Simulation summary

When a sheet of ZrSnSSe3 (Pm) (layer number N = 1) is calculated with LDA, the harmonic average of the effective mass of holes over crystal directions is 0.250 m0.

We ran PBEsol on ordered K0.5Rb0.5LiTe (P4mm) (remark: doubtful) and found that its harmonic average of the effective mass of holes over crystal directions is 0.767 m0.